Calculated properties

(11-20) La₂PTe surface (space group R3m, rhombohedral), 4.2 Å thick film / DFT (PBEsol) / workfunction 3.2 eV
Li₂BrI (space group Cm, monoclinic) / DFT (PBEsol) / ΔH_f -1.5 eV/atom
Pb₃Cd₃S₄Se₂ (space group Cm, monoclinic), neutral point defect Vac_{Cd} (next to 4 S), 36-atom supercell / DFT (r2SCAN) / average outward relaxation of the first-neighbor shell around the defect 0.236 Å / maximum displacement of a host atom from its unrelaxed position 0.717 Å
Hf2CoAl3 (space group P63/mmc), neutral Al-on-Hf antisite, 36-atom cell, from the pure elements / DFT (PBEsol) / energy of formation 0.5 eV
CdZnTe₂ (space group Cm, monoclinic), point defect Hg_{Cd} (site 3 of 4), doped with 12.5% mercury / hybrid DFT (HSE06) / unit-cell edge length a 16.70 Å / unit-cell parameter b 4.472 Å / unit-cell edge length c 15.54 Å / average bond length at the dopant site (4 nearest neighbors) 2.827 Å / relative change in volume per atom -0.013 %
Ti3Ni3GeSi2 (space group P-62m), (10-10) surface, 5.3 Å film / DFT (r2SCAN) / surface energy 2.8 J m⁻²
(001) SrNi₂Ga₂ surface (space group Fddd, orthorhombic), 9.4 Å thick film / hybrid DFT (HSE06) / workfunction 3.3 eV
In₄Al₄As₃Sb₅ (space group Cm, monoclinic), neutral point defect As_{Al} (next to 1 As and 3 Sb), vs. pure elements, 32 atoms/cell / r2SCAN+SOC (remark: doubtful: it includes the strain energy of another functional's geometry) / energy of formation 1.9 eV
Pd9ZnBi2 (space group P4/mmm) / DFT (r2SCAN) / unit-cell edge length a 4.039 Å / unit-cell edge length c 11.99 Å
Nb2CoSi2 (space group Immm) / hybrid DFT (HSE06) / cell volume per atom 14 Å³/atom
Sc₄Pd₄SnPb (space group P4/m, tetragonal) / DFT (r2SCAN) / calculated density 8.058 g/cc / average nearest-neighbor distance 2.798 Å / unit-cell edge length a 7.601 Å / unit-cell edge length c 3.322 Å / average distance from Sn to its 14 nearest neighbors 3.177 Å / average distance from Pb to its 14 nearest neighbors 3.230 Å
Sn₂Si₅C₄Ge₃ (space group P1, triclinic), neutral point defect Vac_{C} (site 4 of 4), vs. pure elements, 28 atoms/cell / DFT (LDA) (remark: doubtful: it includes the strain energy of another functional's geometry) / energy of formation -0.5 eV
MgTa₂Se₂S₂ (space group Pnnm, orthorhombic) / MS2 / directionally averaged hole effective mass (harmonic mean) 0.604 m_0
ScAgTe2O8 (space group Cmmm), (010) surface, 3.6 Å film / HSEsol / ionization energy 6.5 eV
RuCoNi (space group I4mm), (100) surface, 10.2 Å film / DFT (PBEsol) / surface energy 2.9 J m⁻²
InCr₄NiSe₈ (space group F-43m, cubic), neutral point defect Vac_{Se} (next to 3 Cr and 1 Ni), vs. pure elements, 28 atoms/cell / DFT (PBEsol) (remark: doubtful) / energy of formation 2.9 eV